Q: What does transition-state theory on optB88-vdW//r2SCAN+rVV10 give for the reaction Hf(NMe2)4 → HfC8H24N4(H)* (in which the surface's O-H bond parts, with what it took from the surface in brackets; Hf(NMe2)4 = tetrakis(dimethylamido)hafnium) at a full inhibitor layer of 1-hexyne (bound by BuCCH + OH* → C6H9* + H2O; 5.0 per nm²), less one molecule per cell, on a-HfO2 (6.7 OH/nm²) (surface cell area 1.19 nm², p = 10 Pa) (remark: not checked against measurements; from a constrained structure, not a true saddle; one patch of a glass that a learned potential made; the top may be a constrained point on the way into the layer; with estimated vibrations)?
A: The Arrhenius activation energy of the reaction from the adsorbed state (250 °C) is 0.56 eV, the log10 of the rate constant of the reaction from the adsorbed state in s⁻¹ (250 °C) is 2.1, the log10 of the reverse rate constant in s⁻¹ (250 °C) is 9.1 and the log10 of the forward rate per site in s⁻¹, ignoring the reverse reaction (250 °C) is -3.0.

Task: estimate the r2SCAN+rVV10 result for the reaction MoCl5 → MoCl4* + Cl* at a full inhibitor layer of (dimethylamino)trimethylsilane (bound by SiMe3(NMe2) → SiC3H9* + C2H6N*; 1.1 per nm²) on Ru(0001)-(2×2)-O (0.25 ML, hcp sites) (1.76 nm² surface unit cell) (remark: the inhibitors move aside, over an unknown barrier).
Answer: Bader charge of the reacting Ru atom at the transition state 0.26 e, Bader charge of the reacting O atom at the transition state -1.02 e, Bader charge of the reacting Mo atom at the transition state 1.71 e and Bader charge of the reacting Cl atom at the transition state -0.53 e

Q: What does transition-state theory on HSE06-D3(BJ)//r2SCAN+rVV10 give for the reaction O-[C6H15Si]* + Ru(EtCp)2 → O-Ru(EtCp)* + [C6H15Si]EtCp (Ru(EtCp)2 = bis(ethylcyclopentadienyl)ruthenium) at a full inhibitor layer of (tert-butyl)(dimethylamino)dimethylsilane (bound by SiMe2(tBu)(NMe2) + H* → SiC6H15* + C2H7N; 2.1 per nm²), less one molecule per cell, on amorphous SiO2 with 4.1 OH per nm² (1.45 nm² cell, gas at 10 Pa) (remark: not checked against measurements; from a constrained structure, not a true saddle; one patch of a glass that a learned potential made; the slab has a lower form; with estimated vibrations)?
A: The log10 of the rate constant of the reaction from the adsorbed state in s⁻¹ (250 °C) is -41.0.

Task: estimate the transition-state theory on rev-vdW-DF2//r2SCAN+rVV10 result for the reaction [C8H20NSi]* + Hf(NMe2)4 → NMe2* + [C8H20NSi]Hf(NMe2)3* (Hf(NMe2)4 = tetrakis(dimethylamido)hafnium) at a full inhibitor layer of (tert-butyl)(dimethylamino)dimethylsilane (bound by SiMe2(tBu)(NMe2) → SiC8H20N* + ½ H2; 2.0 per nm²) on bare tungsten(110) (surface cell area 1.48 nm², p = 10 Pa) (remark: not checked against measurements; from a constrained structure, not a true saddle; the final products' energy is unknown; with estimated vibrations).
Answer: log10 of the net rate per site in s⁻¹, ignoring competing reactions (150 °C) -49.2, log10 of the net rate per site in s⁻¹, ignoring competing reactions (250 °C) -41.1 and log10 of the net rate per site in s⁻¹, ignoring competing reactions (350 °C) -35.6

Task: estimate the optB88-vdW//r2SCAN+rVV10 result for the reaction ZrCp(NMe2)3 → Zr(NMe2)3* + C5H5* (ZrCp(NMe2)3 = (cyclopentadienyl)tris(dimethylamido)zirconium) on clean TiN(100) surface (1.16 nm² surface unit cell) (remark: not checked against measurements).
Answer: reaction energy (from the separated reactants to the adsorbed products) -2.10 eV

Task: estimate the transition-state theory on rev-vdW-DF2//r2SCAN+rVV10 result for (benzene)(1,3-cyclohexadiene)ruthenium adsorbed on β-Si3N4(0001) with 6.0 OH/nm² and 6.0 NH/nm² (surface cell area 1.50 nm², p = 10 Pa) (remark: not checked against measurements; the slab has a lower form).
Answer: log10 of the equilibrium fractional coverage by the intact molecule, ignoring reactions (250 °C) -9.1

Q: What does optB88-vdW//r2SCAN+rVV10 give for the reaction Ru(tmm)(CO)3 → C7H5O3Ru* + H* (by C-H scission, on the surface's metal atoms; Ru(tmm)(CO)3 = tricarbonyl(trimethylenemethane)ruthenium) on 0.50 ML O/Mo(110) in the (2×1) phase (3-fold hollow sites) (1.12 nm² surface unit cell) (remark: r2SCAN+rVV10 missed its lab check on barriers; the saddle may be that of another motion)?
A: The transition-state energy (relative to the separated reactants) is 0.09 eV.

Task: estimate the r2SCAN+rVV10 result for (1-ethyl-1,4-cyclohexadiene)(ethylbenzene)ruthenium adsorbed on a full inhibitor layer of 3-hexyne (bound by hexyne → C6H9* + ½ H2; 2.7 per nm²), less one molecule per cell, on bare copper(111) (1.48 nm² surface unit cell).
Answer: shortest distance from the molecule's H to the surface's Cu 2.58 Å, height of the precursor's Ru above the undisturbed layer's top heavy atom 1.8 Å and net Bader charge of the adsorbed molecule -0.02 e

Task: estimate the rev-vdW-DF2//r2SCAN+rVV10 result for the reaction SnCl4 → SnCl3* + Cl* (opening one of the surface's Si-Si bonds) on Cl/Si(100)-(2×1) at one Cl per dimer atom (1.18 nm² surface unit cell) (remark: r2SCAN+rVV10 missed its lab check on barriers; an approximate top, which may be no true saddle; its electronic state is in doubt).
Answer: activation barrier (from the adsorbed state) 1.77 eV and transition-state energy (relative to the separated reactants) 1.48 eV

Task: estimate the r2SCAN+rVV10 result for the reaction Mo(cht)(CO)3 → C10H7MoO3* + H* (by C-H scission, on the surface's metal atoms; Mo(cht)(CO)3 = tricarbonyl(cycloheptatriene)molybdenum) on bare cubic TaN(100), distorted (1.54 nm² cell) (remark: this method missed its lab check on barriers; a structure isn't fully relaxed; the ideal slab's distortion is peculiar to this cell).
Answer: transition-state energy (relative to the separated reactants) -2.90 eV